ScSnF7 (No. 14) by r2SCAN => main component Vzz of the EFG tensor at Sc 1.56 ×10²¹ V/m², electric field gradient asymmetry η at the scandium nucleus 0.92, magnitude of the Sc quadrupole coupling constant 8.32 MHz, highest Sc NQR frequency 1.62 MHz, main component Vzz of the EFG tensor at Sn -3.33 ×10²¹ V/m², electric field gradient asymmetry η at the tin nucleus 0.59
SbO(PO4) (No. 70) by HSE06 => theoretical lowest direct bandgap 4.47 eV, theoretical band gap with SOC 4.47 eV, theoretical Eg^dir (with SOC) 4.47 eV
WMo2Te2Se2S2 (No. 156) by r2SCAN+rVV10 => average QTAIM atomic volume of W 13.6 Å3, average QTAIM atomic volume of Mo 14.5 Å3, average QTAIM atomic volume of Te 29.1 Å3, average QTAIM atomic volume of Se 25.8 Å3, average QTAIM atomic volume of S 22.4 Å3
SrMg2Ag4Zn (No. 166) by r2SCAN => main component Vzz of the EFG tensor at Sr -1.83 ×10²¹ V/m², electric field gradient asymmetry η at the strontium nucleus 0.00, magnitude of the Sr quadrupole coupling constant 13.5 MHz, highest Sr NQR frequency 2.24 MHz, main component Vzz of the EFG tensor at Mg 1.10 ×10²¹ V/m², electric field gradient asymmetry η at the magnesium nucleus 0.00